Within r²SCAN, Au3Bi5Sb (P31m) is found to have a mean energy of a set of vacancies of 0.80 eV.